r²SCAN gives MgAu2In2 [Pmmn] a calculated density of 10.14 g/cm^3, a ΔE vs. competing phases of 19 meV per atom, a cohesive energy of 3.08 eV per atom and a DOS at the Fermi level of 0.27 per eV per atom. r²SCAN gives Mg2HgCdS4 [I-42m] a calculated density of 4.23 g/cm^3, a ΔE vs. competing phases of 26 meV per atom and a cohesive energy of 3.16 eV per atom. r²SCAN predicts that ordered Cd0.5Zn0.5O [I-42d] has a calculated density of 6.30 g/cm^3, a ΔE vs. competing phases of 56 meV per atom and a cohesive energy of 3.45 eV per atom. When SrLaGa3O7 (P-421m) is measured, the density is 5.25 g/cm³ (single crystal, 298 K, approximate, pink Er-doped crystal, specific gravity). r²SCAN gives SrLaGa3O7 [Cmm2] a calculated density of 5.25 g/cm^3, a ΔE vs. competing phases of -12 meV per atom and a cohesive energy of 5.50 eV per atom. r²SCAN predicts that Th2HgPb5 [Pbam] has a calculated density of 12.36 g/cm^3, a ΔE vs. competing phases of -4 meV per atom, a cohesive energy of 3.64 eV per atom and a DOS at the Fermi level of 0.69 per eV per atom. In experiments on Cu2ZnSiTe4 (I-42m), the density is 5.77 g/cm³ (stannite, 300 K, X-ray). r²SCAN+rVV10 predicts that stannite Cu2ZnSiTe4 [I-42m] has a calculated density of 5.79 g/cm^3, a ΔE vs. competing phases of 11 meV per atom and a cohesive energy of 3.29 eV per atom. r²SCAN predicts that TiSi17N24 [Pm] has a calculated density of 3.22 g/cm^3, a ΔE vs. competing phases of 26 meV per atom and a cohesive energy of 6.02 eV per atom. r²SCAN predicts that Hf18BC12O5 [Cm] (no spin) has a calculated density of 12.84 g/cm^3, a cohesive energy of 7.91 eV per atom and a DOS at the Fermi level of 0.194 per eV per atom. DFT-LDA predicts that Ti2V3C4 [C2/m] has a calculated density of 5.58 g/cm^3, a ΔE vs. competing phases of 31 meV per atom and a DOS at the Fermi level of 0.42 per eV per atom. r²SCAN predicts that Cu2MgSiSe3S [Cm] has a calculated density of 4.43 g/cm^3, a ΔE vs. competing phases of 20 meV per atom and a cohesive energy of 3.78 eV per atom. r²SCAN predicts that Ba2CaWO6 [I4/m] has a calculated density of 6.66 g/cm^3, a ΔE vs. competing phases of -70 meV per atom and a cohesive energy of 6.18 eV per atom. r²SCAN predicts that Sn6SiO8 [P6_3mc] has a calculated density of 5.24 g/cm^3, a ΔE vs. competing phases of 45 meV per atom and a cohesive energy of 4.81 eV per atom. r²SCAN gives Hf24ZnGe15 [Imm2] a calculated density of 12.05 g/cm^3, a ΔE vs. competing phases of 11 meV per atom, a cohesive energy of 6.03 eV per atom and a DOS at the Fermi level of 0.65 per eV per atom. r²SCAN gives CuMg2GaS4 [I-42m] a calculated density of 3.13 g/cm^3, a ΔE vs. competing phases of 36 meV per atom and a cohesive energy of 3.89 eV per atom. PBE0 predicts that Sr7Mg16PdO24 [Fmm2] has a calculated density of 4.19 g/cm^3 and a ΔE vs. competing phases of 117 meV per atom. r²SCAN predicts that Li5Ti3O8 [R-3m] has a calculated density of 3.60 g/cm^3, a ΔE vs. competing phases of 25 meV per atom, a cohesive energy of 5.64 eV per atom and a DOS at the Fermi level of 0.15 per eV per atom.